Simulation summary

## Ti₂PtCu in I4/mmm
DFT-r2SCAN results
spectral reflectance R(λ) at 450 nm: 46 %
spectral reflectance R(λ) at 550 nm: 49 %
spectral reflectance R(λ) at 633 nm: 59 %
spectral reflectance R(λ) at 650 nm: 60 %

## LiScI₄ in C2/m
DFT-HSE06 results
calculated smallest direct gap: 2.56 eV
calculated band gap with SOC: 2.20 eV
calculated lowest direct bandgap including spin-orbit interaction: 2.20 eV

## HfTi₃Rh₂ in P4mm
DFT-r2SCAN results
occupation n_5d per Hf atom: 3.1
Hf 5d-band center vs. EF (occupied states): -2.04 eV
occupation n_3d per Ti atom: 2.8
Ti 3d-band center vs. EF (occupied states): -1.66 eV
occupation n_4d per Rh atom: 8.3
Rh 4d-band center vs. EF (occupied states): -3.38 eV

## NiAuAs₄ in P2₁/c
DFT-r2SCAN results
C44: 46.7 GPa
C55: 46.5 GPa
C66: 47.0 GPa
C15: -0.9 GPa
C25: 0.1 GPa
C35: 5.6 GPa

## Gd₃BiO₃ in C2/m
DFT-r2SCAN results
C44: 44.1 GPa
C55: 45.8 GPa
C66: 45.3 GPa
C15: 6.9 GPa
C25: 3.6 GPa
C35: -10.0 GPa

## Sr₃FeSn₂O₉ in P3̄m1
r²SCAN+U results
avg. Bader charge (Sr): 1.64 e
avg. Bader charge (Fe): 2.01 e
avg. Bader charge (Sn): 2.60 e
avg. Bader charge (O): -1.35 e

## La₂Au₄InSn₃ in P4̄m2
DFT-r2SCAN results
volume-normalised absorption cross-section of a small spherical particle in water over 400–700 nm: 15 μm²/μm³
volume-normalised absorption cross-section of a small spherical particle in water over 700–1350 nm: 6.3 μm²/μm³

## Sr₃Ga₂P₄ in Pnnm
r²SCAN+rVV10 results
C44: 54.8 GPa
C55: 38.2 GPa
C66: 31.3 GPa

## LaPtZn in P6̄m2
DFT-r2SCAN results
calculated band-gap energy: 0.00 eV

## Mg₅Ni₄Cu in P4/mmm
DFT-r2SCAN results
bulk modulus K: 92 GPa

## C₅H₉NS₂ in P1̄
r²SCAN+rVV10 results
C24: -1.9 GPa
C25: -1.5 GPa
C26: -1.4 GPa
C34: -0.7 GPa
C35: -0.8 GPa
C36: -0.1 GPa

## FeCo in P4mm
DFT-r2SCAN results
average QTAIM atomic volume of Fe: 11.1 Å3
average QTAIM atomic volume of Co: 11.7 Å3